First-principles data

formula; space group; case; theory; remark; substitution energy [eV]
AgAu2; Fddd, No. 70; point defect Cd_Ag, 1/8 substitution; OFR2; doubtful: it includes the strain energy of another functional's geometry; -0.4
PdPtTi; Pnma, No. 62; point defect Zr_Ti, 1/8 substitution; OFR2; doubtful: it includes the strain energy of another functional's geometry; -0.2
Sn4Sr; C2/c, No. 15; point defect Sb_Sn (11-fold site), 1/24 substitution; HSE06; -; -0.1
AlIn3Sc2N6; P2/m, No. 10; point defect P_N (next to 2 Al, 3 In and 1 Sc), 1/12 substitution; SevenNet-l3i5 (machine-learned potential); -; 1.3
Ba2BiTaO6; C2/m; Ge substituting for Ta, 1 in 4; PET-OMat-S (machine-learned potential); -; 5.7
Ir4LaSe8; R-3m, No. 166; point defect P_Se (site 1 of 2), 1/16 substitution; mBEEF; doubtful: it includes the strain energy of another functional's geometry; 0.1
AgGaO2 (silver gallate); Pna21, No. 33; point defect Cd_Ga, 1/8 substitution; PET-OMat-S+D3(BJ) (machine-learned potential); -; 3.3
VNi2AgS4; P-42m, No. 111; point defect Cd_V, 1/4 substitution; MACE-MPA-0 (machine-learned potential); -; 3.6
PdZrSrTe3; P21/m, No. 11; point defect Fe_Pd, 1/4 substitution; LDA; doubtful: it includes the strain energy of another functional's geometry; 1.6
ZrNbV4; F-43m; Sc substituting for Zr, 1 in 4; PET-MAD-S 1.6 (machine-learned potential); -; 0.6
ordered Ga0.8Al0.2As0.4Sb0.6; Cm, No. 8; point defect Sn_Sb (site 3 of 3), 1/9 substitution; LDA; doubtful: it includes the strain energy of another functional's geometry; 0.8
Pb7S2Se5; C2/m, No. 12; point defect I_S, 1/6 substitution; r2SCAN; -; 0.7
PdSe2 (palladium diselenide); Pa-3, No. 205; point defect Hf_Pd, 1/8 substitution; PET-OMat-S (machine-learned potential); -; -1.3
Ni4Co3W; I4/mmm, No. 139; point defect Mn_Co (next to 4 Co and 8 Ni), 1/12 substitution; vdW-DF2; doubtful: it includes the strain energy of another functional's geometry; -0.4
AgTlSn2Cl6; P1; Pb substituting for Sn (3-fold site), 1 in 6; PBEsol; -; -0.3
ordered LaZn2Sn0.5Ge1.5; C222, No. 21; point defect In_Ge (4-fold site), 1/9 substitution; optB88-vdW; doubtful: it includes the strain energy of another functional's geometry; 0.0
wurtzite cadmium(II) telluride; P63mc, No. 186; point defect Be_Cd, 1/18 substitution; PBEsol; -; 0.3
SnAu5; R32, No. 155; point defect Hf_Au (next to 10 Au and 2 Sn), 1/20 substitution; PET-OMAD-S (machine-learned potential); -; -1.5
In3Ga2AsSb4; C2; Si substituting for Ga (site 2 of 2), 1 in 6; HSE06; doubtful; 1.7
Cd4NaAs3; R-3m, No. 166; point defect Al_Cd (3-fold site), 1/16 substitution; PBEsol; doubtful; -0.1
PbB4O7 (lead tetraborate); Pmn21, No. 31; point defect In_Pb, 1/4 substitution; PBEsol; -; 1.3
TaCaBa2O6; C2/m, No. 12; point defect K_Ca, 1/4 substitution; r²SCAN+SOC; doubtful: it includes the strain energy of another functional's geometry; 6.5
Hf4SiN2; Cmcm, No. 63; point defect In_Si, 1/4 substitution; PBEsol; -; 2.0
Rb2ThPbS4; P2/m; Sr substituting for Pb, 1 in 4; PBEsol; -; -3.2
ordered Cd0.8Hg0.2S0.8Se0.2; P1, No. 1; point defect As_S (site 4 of 4), 1/16 substitution; r2SCAN; -; 2.0
Ag3Pt; Pm-3m, No. 221; point defect Cu_Pt, 1/8 substitution; r2SCAN; -; 0.3
TaTiSr2O6; Fm-3m, No. 225; point defect La_Sr, 1/8 substitution; LDA; doubtful: it includes the strain energy of another functional's geometry; 0.1
Ga6As5Sb; Pm; Al substituting for Ga (site 2 of 6), 1 in 24; r2SCAN; -; -0.3
ordered LaNiGe0.5Si0.5; P-6m2, No. 187; point defect Co_Ni (next to 3 Ge), 1/8 substitution; HSE06; -; 1.5
Sn3PtSr3; P-1, No. 2; point defect Al_Sn (next to 1 Pt and 1 Sn), 1/12 substitution; PBEsol; -; 1.0
ZnMoO4 (zinc molybdenum oxide); P2/c, No. 13; point defect Mn_Mo, 1/4 substitution; r²SCAN+rVV10; -; 4.3
RuO2; Pa-3; N substituting for O, 1 in 32; r²SCAN+rVV10; -; 2.7